Within DFT (PBEsol), WC-type MoN [P-6m2] (+3% biaxial strain in the (0001) plane, other dimensions held) is found to have a lowest optical phonon at the zone centre (negative if imaginary) of 425.2 cm⁻¹.